Compound & System & Functional & Remark & Result \\
\hline
H$_{3}$PO$_{4}$-mediated Si–O bond scission in the SiO$_{2}$ model cluster SiF$_{3}$-OSiH$_{3}$ in water & no further explicit waters, etchant at 1 mol/L, associative path & DLPNO-CCSD(T)/CBS//B3LYP-D4 plus ωB97M-V/SMD solvation & this method missed its lab check; in ωB97M-V/SMD it lies below a neighboring minimum, so is no barrier from that side & free energy of the hydrogen-transfer transition state TS2 with respect to the isolated reactants at 25 °C 55.8 kJ mol⁻¹ \\
aqueous cleavage of the Si-O bond of SiF$_{3}$-OSi(CH$_{3}$)$_{3}$ (a cluster model of a silylated oxide or low-k film) by water & 3 further explicit waters, in pure water, associative path & ωB97M-V/SMD//B3LYP-D4 & this method missed its lab check; in ωB97M-V/SMD it lies below a neighboring minimum, so is no barrier from that side & free energy of the hydrogen-transfer transition state TS2 with respect to the isolated reactants at 25 °C 23.0 kJ mol⁻¹ \\
attack of water on silicon (modeled by the Si(SiH$_{3}$)$_{2}$(OH)-H cluster), aided by NH$_{3}$(aq), with rupture of the Si–H bond & 3 further explicit waters, etchant at 1 mol/L, associative path & LC-ωPBE-D3(BJ)/SMD//B3LYP-D4 & this method missed its lab check; no saddle was found, so a constrained structure stands in for it & Gibbs free energy of TS2 (Si–H bond cleavage) relative to the separated reactants at 25 °C 73.2 kJ mol⁻¹ \\
acid hydrolysis of the Si-C bond of Si(OH)$_{3}$-C$_{2}$H$_{5}$ by H$_{3}$O⁺ in water (cluster model of an as-deposited or plasma-treated low-k film) & 3 further explicit waters, etchant at 1 mol/L, dissociative path & ωB97M-V/SMD//B3LYP-D4 & this method missed its lab check; no saddle was found, so a constrained structure stands in for it; probably too high, as the hydronium must stay beside the bond & ΔG(separated reactants → transition state 2) for forming the Si–O bond at 25 °C 144.0 kJ mol⁻¹ \\
cleavage of the Si-O bond at Si(CH$_{3}$)$_{2}$-O by the HF$_{2}$⁻ anion in water, low-κ organosilicate ring model Si(CH$_{3}$)$_{2}$O(SiH$_{2}$O) & 3 further explicit waters, etchant at 1 mol/L, associative path & PBE0-D3(BJ)/SMD//B3LYP-D4 & this method missed its lab check; no saddle was found, so a constrained structure stands in for it & Gibbs free energy of TS2 (Si–O bond cleavage) relative to the separated reactants at 25 °C 20.1 kJ mol⁻¹ \\
the aqueous cleavage of the Si-O bond of Si(OH)2F-OH by water (helped by H3PO4) & 3 further explicit waters, etchant at 1 mol/L, associative path & ωB97M-V/C-PCM//B3LYP-D4 & this method missed its lab check; in ωB97M-V/SMD it lies below a neighboring minimum, so is no barrier from that side & Gibbs energy ΔG at 25 °C of transition state 2 (2 hydrogen transfers) referenced to infinitely separated reactants 49.5 kJ mol⁻¹ \\
aqueous cleavage of the Si-C bond of Si(OH)-CH2 at a corner of the cage Si4(CH2)6, whose other corners bear H (a cluster model of SiC) by acid hydrolysis with H3O⁺ & 3 further explicit waters, etchant at 1 mol/L, dissociative path & ωB97M-V/C-PCM//B3LYP-D4 & this method missed its lab check; no saddle was found, so a constrained structure stands in for it; probably too high, as the hydronium must stay beside the bond & ΔG(separated reactants → transition state 2) for forming the Si–O bond at 25 °C 79.4 kJ mol⁻¹ \\
the aqueous cleavage of the Si-N bond of Si(NH2)2(OH)-NHSiH3 (a cluster model of silicon nitride) by H3PO4 & 3 further explicit waters, etchant at 1 mol/L, associative path & ωB97M-V/C-PCM//B3LYP-D4 & this method missed its lab check & Gibbs energy ΔG at 25 °C of transition state 2 (2 hydrogen transfers) referenced to infinitely separated reactants -17.6 kJ mol⁻¹; ΔG(IM2) relative to isolated reactants (adduct, T = 25 °C) -45.2 kJ mol⁻¹; free-energy change at 25 °C on going from the isolated reactants to the third transition state (formation of the Si-O bond) -5.9 kJ mol⁻¹ \\
reaction Si(OH)$_{3}$-OSn(OH)$_{3}$ + H$_{3}$PO$_{4}$ (aqueous Si–O cleavage, Sn silicate cluster model) & 3 further explicit waters, etchant at 1 mol/L, associative path & r²SCAN-D4/SMD//B3LYP-D4 & this method missed its lab check; in ωB97M-V/SMD it lies below a neighboring minimum, so is no barrier from that side; includes the metal's uptake of water; the metal may hold too few waters; forms with a further bridge, which can be much lower, were left out & free energy of the hydrogen-transfer transition state TS2 with respect to the isolated reactants at 25 °C -33.0 kJ mol⁻¹; Gibbs free energy of the fourth transition state (H transfer) relative to the separated reactants at 25 °C -19.8 kJ mol⁻¹ \\
Ge-Si bond breaking by HF(aq) plus H$_{3}$O⁺(aq) in SiGe modeled as a GeH$_{2}$(SiH$_{3}$)-SiH$_{3}$ cluster & 3 further explicit waters, etchant at 1 mol/L, its parts already together, dissociative path & ωB97M-V/SMD//B3LYP-D4 & this method missed its lab check; no saddle was found, so a constrained structure stands in for it & Gibbs free energy of TS2 (Ge–F bond formation and 2 H transfers) relative to the separated reactants at 25 °C 140.0 kJ mol⁻¹ \\
H$_{2}$O$_{2}$-mediated Sn–O bond scission in the SnO$_{2}$ model cluster Sn(OH)F$_{2}$-OSn(OH)$_{3}$ in water without cleavage of the etchant's O–O bond & 3 further explicit waters, etchant at 1 mol/L, a path on which the metal first binds the new group & r²SCAN-D4/SMD//B3LYP-D4 & this method missed its lab check; no saddle was found, so a constrained structure stands in for it; includes the metal's uptake of water; the metal may hold too few waters; forms with a further bridge, which can be much lower, were left out & ΔG(separated reactants → TS2) for Sn–O bond cleavage with transfer of hydrogen at 25 °C -89.9 kJ mol⁻¹ \\
aqueous cleavage of the Si-O bond of Si(CH=CH2)(CH3)2-OSiH3 (a cluster model of a silylated oxide or low-k film) by water (helped by H3PO4) & 3 further explicit waters, etchant at 1 mol/L, associative path & LC-ωPBE-D3(BJ)/SMD//B3LYP-D4 & this method missed its lab check; in ωB97M-V/SMD it lies below a neighboring minimum, so is no barrier from that side & ΔG(TS2, Si–O cleavage + 2 H transfers) vs. separated reactants at 25 °C 97.3 kJ mol⁻¹ \\